DFT results

Formula & System & Method & Remark & Result \\
\hline
reaction CoCp(CO)2* → CoCp(CO)* + CO* on Co/Si-terminated CoSi(100) precovered with 15.4 H per nm² & slab cell with a surface area of 1.56 nm² & RPBE//rev-vdW-DF2 & the barrier may be too high, as the path starts above the reactants' lowest state; the reactant is unbound in this method, so this means little & activation barrier from the adsorbed reactant 0.94 eV \\
F₂ bound to hydroxylated bixbyite-phase In₂O₃(111), areal density of bridging OH 3.4/nm² & molecular adsorbate, areal density 0.56 nm⁻² & r²SCAN+rVV10 & partly dissociated, with a bond stretched by over 18%; at best metastable, as a reacted form is lower in r2SCAN+rVV10 & deformation energy of the surface 0.29 eV; deformation energy of the adsorbate 1.07 eV; interaction energy of the deformed adsorbate and surface -2.06 eV; nonlocal dispersion term of the adsorption energy -0.11 eV; zero-point energy change on adsorption 0.02 eV; highest harmonic wavenumber of the adsorbate 453 cm-1 \\